Calculations on a Zn atom (bonded to 4 O; 2.63 Å from the defect) at interstitial H (charge +1; as a hydroxyl; nearest metals Ga at 2.5 Å, Zn at 2.6 Å, In at 2.7 Å, In at 2.9 Å and In at 3.1 Å) in amorphous oxide with a metal composition of In:Ga:Zn = 3:1:1 with r2SCAN meta-GGA (remark: not checked against measurements; a learned potential made the glass; without the cell's charged background, about 0.2 eV higher per unit of positive charge; with the core hole its sign may differ) yield an initial-state zinc 1s core-electron binding energy minus its mean value in the film without defects of 0.05 eV and a Zn 1s BE shift (initial state only, same atom, defective minus pristine) of 0.02 eV. With r2SCAN meta-GGA, we obtain for a Zn atom (bonded to 4 O; 3.66 Å from the defect) at an O vacancy holding two H (charge 0; as two H on metals; the missing O was bonded to 3 In and 1 Zn; nearest metals In at 2.1 Å, Zn at 2.1 Å, In at 2.2 Å, In at 2.6 Å and Zn at 2.9 Å) in amorphous InZnO_x (In/Zn = 1/3) (remark: not checked against measurements; a learned potential made the glass; with the core hole its sign may differ) an initial-state zinc 1s core-electron binding energy minus its mean value in the film without defects of 0.11 eV and a Zn 1s BE shift (initial state only, same atom, defective minus pristine) of 0.04 eV. Calculations on a Zn atom (neighbours O at 1.88, 1.95, 1.99 and 2.00 Å; nearest metal Zn at 2.70 Å; 3.9 Å from the defect) at interstitial H (charge +1; as a hydroxyl; nearest metals Zn at 2.5 Å, In at 2.6 Å, Ga at 2.7 Å, In at 2.8 Å and Zn at 2.9 Å) in amorphous oxide with a metal composition of In:Ga:Zn = 1:1:4 with r2SCAN meta-GGA (remark: not checked against measurements; a learned potential made the glass; without the cell's charged background, about 0.2 eV higher per unit of positive charge; with the core hole its sign may differ) yield an initial-state zinc 1s core-electron binding energy minus its mean value in the film without defects of -0.41 eV and a Zn 1s BE shift (initial state only, same atom, defective minus pristine) of -0.52 eV. With r2SCAN meta-GGA, we obtain for a Zn atom (bonded to 4 O; to 5 O without the defect; 2.50 Å from the defect) at interstitial H (charge +1; as a hydroxyl; nearest metals Ga at 2.4 Å, Zn at 2.5 Å, In at 2.5 Å, Zn at 2.7 Å and In at 2.7 Å) in amorphous oxide with a metal composition of In:Ga:Zn = 4:2:3 (remark: not checked against measurements; a learned potential made the glass; without the cell's charged background, about 0.2 eV higher per unit of positive charge; with the core hole its sign may differ) an initial-state zinc 1s core-electron binding energy minus its mean value in the film without defects of 0.04 eV and a Zn 1s BE shift (initial state only, same atom, defective minus pristine) of 0.26 eV. With r2SCAN meta-GGA, we obtain for a Zn atom (bonded to 5 O; 3.93 Å from the defect) at interstitial H (charge +1; as a hydroxyl; nearest metals Zn at 2.2 Å, In at 2.6 Å, Ga at 2.7 Å, In at 2.8 Å and Ga at 2.9 Å) in amorphous InGaZnO4 (remark: not checked against measurements; a learned potential made the glass; without the cell's charged background, about 0.2 eV higher per unit of positive charge; with the core hole its sign may differ) an initial-state zinc 1s core-electron binding energy minus its mean value in the film without defects of -0.31 eV and a Zn 1s BE shift (initial state only, same atom, defective minus pristine) of -0.07 eV. With r2SCAN meta-GGA, we obtain for a Zn atom (bonded to 4 O; 3.08 Å from the defect) at interstitial H (charge -1; as a hydroxyl; nearest metals Zn at 2.4 Å, Zn at 2.5 Å, Zn at 2.6 Å, In at 2.8 Å and Zn at 3.1 Å) in amorphous oxide with a metal composition of In:Ga:Zn = 1:1:2 (remark: not checked against measurements; a learned potential made the glass; it may ionize in a larger cell; metals trap two of the electrons, and in HSE06 such forms are almost never as stable as charge +1; without the cell's charged background, about 0.2 eV higher per unit of positive charge; with the core hole its sign may differ) an initial-state zinc 1s core-electron binding energy minus its mean value in the film without defects of -0.07 eV and a Zn 1s BE shift (initial state only, same atom, defective minus pristine) of -0.04 eV. Calculations on a Zn atom (bonded to 4 O; 2.52 Å from the defect) (the higher in shift of 2 such) at interstitial H (charge -1; as a hydroxyl; nearest metals Zn at 2.5 Å, Zn at 2.5 Å, In at 2.5 Å, Zn at 2.6 Å and Zn at 2.8 Å) in amorphous InZnO_x (In/Zn = 1/2) with r2SCAN meta-GGA (remark: not checked against measurements; a learned potential made the glass; metals trap two of the electrons, and in HSE06 such forms are almost never as stable as charge +1; without the cell's charged background, about 0.2 eV higher per unit of positive charge; with the core hole its sign may differ) yield an initial-state zinc 1s core-electron binding energy minus its mean value in the film without defects of 0.18 eV and a Zn 1s BE shift (initial state only, same atom, defective minus pristine) of 0.10 eV. With r2SCAN meta-GGA, we obtain for a Zn atom (bonded to 5 O; 2.51 Å from the defect) at interstitial H (charge +1; as a hydroxyl; nearest metals Zn at 2.2 Å, Zn at 2.4 Å, Zn at 2.5 Å, In at 2.6 Å and In at 2.7 Å) in amorphous InZnO_x (In/Zn = 1/1) (remark: not checked against measurements; a learned potential made the glass; includes a lasting rearrangement of the glass; without the cell's charged background, about 0.2 eV higher per unit of positive charge; with the core hole its sign may differ) an initial-state zinc 1s core-electron binding energy minus its mean value in the film without defects of 0.12 eV and a Zn 1s BE shift (initial state only, same atom, defective minus pristine) of 0.00 eV. Calculations on a Zn atom (bonded to 5 O; 3.92 Å from the defect) at an O vacancy holding one H (charge +1; as H on metal; the missing O was bonded to 2 In and 2 Zn; nearest metals In at 2.1 Å, In at 2.3 Å, Zn at 2.5 Å, Zn at 3.1 Å and In at 3.7 Å) in amorphous oxide with a metal composition of In:Ga:Zn = 2:1:2 with r2SCAN meta-GGA (remark: not checked against measurements; a learned potential made the glass; without the cell's charged background, about 0.2 eV higher per unit of positive charge; with the core hole its sign may differ) yield an initial-state zinc 1s core-electron binding energy minus its mean value in the film without defects of 0.33 eV and a Zn 1s BE shift (initial state only, same atom, defective minus pristine) of 0.07 eV. With r2SCAN meta-GGA, we obtain for a Zn atom (bonded to 4 O; 3.55 Å from the defect) at an O vacancy (charge +2; the missing O was bonded to 3 In; nearest metals In at 2.1 Å, In at 2.2 Å, In at 2.6 Å, In at 2.7 Å and Zn at 3.6 Å) in amorphous In-Ga-Zn oxide (In:Ga:Zn = 3:1:2) (remark: not checked against measurements; a learned potential made the glass; without the cell's charged background, about 0.2 eV higher per unit of positive charge; with the core hole its sign may differ) an initial-state zinc 1s core-electron binding energy minus its mean value in the film without defects of 0.58 eV and a Zn 1s BE shift (initial state only, same atom, defective minus pristine) of -0.09 eV. With r2SCAN meta-GGA, we obtain for a Zn atom (bonded to 5 O; 3.51 Å from the defect) at an O vacancy holding one H (charge -1; as H on metal; the missing O was bonded to 1 In, 1 Ga and 2 Zn; nearest metals Ga at 1.9 Å, Zn at 2.0 Å, Zn at 2.3 Å, In at 2.9 Å and Zn at 3.5 Å) in amorphous oxide with a metal composition of In:Ga:Zn = 1:3:6 (remark: not checked against measurements; a learned potential made the glass; it may ionize in a larger cell; metals trap two of the electrons, and in HSE06 such forms are almost never as stable as charge +1; without the cell's charged background, about 0.2 eV higher per unit of positive charge; with the core hole its sign may differ) an initial-state zinc 1s core-electron binding energy minus its mean value in the film without defects of -0.05 eV and a Zn 1s BE shift (initial state only, same atom, defective minus pristine) of -0.15 eV. Calculations on a Zn atom (bonded to 4 O; to 5 O without the defect; 2.27 Å from the defect) at an O vacancy holding one H (charge +1; as H on metal; the missing O was bonded to 4 Zn; nearest metals Zn at 1.8 Å, Zn at 1.8 Å, Zn at 2.4 Å, Zn at 2.9 Å and Zn at 3.1 Å) in amorphous In-Zn oxide (In:Zn = 1:5) with r2SCAN meta-GGA (remark: not checked against measurements; a learned potential made the glass; without the cell's charged background, about 0.2 eV higher per unit of positive charge; with the core hole its sign may differ) yield an initial-state zinc 1s core-electron binding energy minus its mean value in the film without defects of 0.12 eV and a Zn 1s BE shift (initial state only, same atom, defective minus pristine) of 0.34 eV. Calculations on a Zn atom (with a share of the trapped electrons; neighbours O at 1.93, 2.13 and 2.35 Å; nearest metal In at 2.79 Å; 1.62 Å from the defect) at an O vacancy (charge 0; the missing O was bonded to 3 In and 1 Zn; nearest metals Zn at 1.6 Å, In at 2.0 Å, In at 2.2 Å, In at 2.4 Å and In at 3.6 Å) in amorphous oxide with a metal composition of In:Ga:Zn = 5:1:3 with r2SCAN meta-GGA (remark: not checked against measurements; a learned potential made the glass; it may ionize in a larger cell; with the core hole its sign may differ) yield an initial-state zinc 1s core-electron binding energy minus its mean value in the film without defects of 1.02 eV and a Zn 1s BE shift (initial state only, same atom, defective minus pristine) of 0.43 eV. With r2SCAN meta-GGA, we obtain for a Zn atom (bonded to 4 O; 3.70 Å from the defect) at interstitial H (charge -1; as H on metal; nearest metals Ga at 1.6 Å, In at 2.1 Å, Ga at 2.9 Å, Ga at 3.3 Å and Ga at 3.7 Å) in amorphous oxide with a metal composition of In:Ga:Zn = 2:1:1 (remark: not checked against measurements; a learned potential made the glass; usually not the lowest form at this charge; includes a lasting rearrangement of the glass; without the cell's charged background, about 0.2 eV higher per unit of positive charge; with the core hole its sign may differ) an initial-state zinc 1s core-electron binding energy minus its mean value in the film without defects of -0.25 eV and a Zn 1s BE shift (initial state only, same atom, defective minus pristine) of -0.08 eV. With r2SCAN meta-GGA, we obtain for a Zn atom (bonded to 5 O; 3.62 Å from the defect) at interstitial H (charge -1; as H on metal; nearest metals Zn at 1.7 Å, Zn at 1.7 Å, Zn at 2.8 Å, Ga at 2.8 Å and Zn at 3.1 Å) in amorphous GaZnO_x (Ga/Zn = 1/2) (remark: not checked against measurements; a learned potential made the glass; usually not the lowest form at this charge; without the cell's charged background, about 0.2 eV higher per unit of positive charge; with the core hole its sign may differ) an initial-state zinc 1s core-electron binding energy minus its mean value in the film without defects of -0.45 eV and a Zn 1s BE shift (initial state only, same atom, defective minus pristine) of 0.07 eV. With r2SCAN meta-GGA, we obtain for a Zn atom (neighbours O at 1.98, 2.00 and 2.06 Å; H at 1.67 Å; nearest metal Zn at 2.88 Å; 1.67 Å from the defect) at an O vacancy holding one H (charge -1; as H on metal; the missing O was bonded to 1 Ga and 2 Zn; nearest metals Zn at 1.8 Å, Zn at 2.1 Å, Zn at 2.7 Å, Zn at 2.7 Å and Ga at 2.9 Å) in amorphous GaZnO_x (Ga/Zn = 1/5) (remark: not checked against measurements; a learned potential made the glass; metals trap two of the electrons, and in HSE06 such forms are almost never as stable as charge +1; without the cell's charged background, about 0.2 eV higher per unit of positive charge; with the core hole its sign may differ) an initial-state zinc 1s core-electron binding energy minus its mean value in the film without defects of 0.19 eV and a Zn 1s BE shift (initial state only, same atom, defective minus pristine) of 0.74 eV.